First-principles data

Formula; Symmetry; Method; Remark; Energy of mixing from RbNa2AgO2 and RbNa2AgS2 in the Pnnm structure [meV/atom]
Rb2Na4Ag2S3O; Pm; PBE0+SOC; doubtful: the cell and its end members may not have kept one structure; 17.33